Calculated properties

## fluorinated monoclinic HfO2(-111), with 18.3 F per nm², surface F atom (bonded to Hf; 0.5 Å below the adsorbate-free surface's top heavy atom) beside intact adsorbed HNMe2, coverage 0.76 per nm²
r²SCAN ΔSCF on r²SCAN+rVV10 geometries results
remark: its lab check passed, but had no case like this; the surface is metastable, as it has a lower form; a bond of the surface opens
core-level F 1s binding energy (from the vacuum level of the adsorbate-free surface, calibrated to one measured line): 691.15 eV

## bare TiN(100), F atom (bonded to Ta) of intact adsorbed TaF5, coverage 0.86 per nm²
RPBE ΔSCF on r²SCAN+rVV10 geometries results
remark: its lab check passed, but had no case like this
core-level F 1s binding energy (from the Fermi level, calibrated to one measured line): 684.87 eV